optB88-vdW//r2SCAN+rVV10 predicts that the reaction [C6H17N2Si]* + Mo(cht)(CO)3 → [C6H17N2Si]Mo(cht)(CO)2* + CO (Mo(cht)(CO)3 = tricarbonyl(cycloheptatriene)molybdenum) at a full inhibitor layer of bis(dimethylamino)dimethylsilane (bound by SiMe2(NMe2)2 → SiC6H17N2* + ½ H2; 2.0 per nm²) on clean molybdenum (110) surface (slab cell with a surface area of 1.54 nm²) (remark: not checked against measurements) has a reaction energy before product desorption, relative to the separated reactants of 0.60 eV and an E(separated products) − E(separated reactants) of 0.80 eV.
RPBE//rev-vdW-DF2 predicts that the reaction CH3C(C)CHC(CH3)CHO* + O* → CH3C(C)CC(CH3)CHO* + OH* on Ru(10-11) (remark: not checked against measurements) has a ΔE_rxn (species adsorbed separately) of 0.38 eV.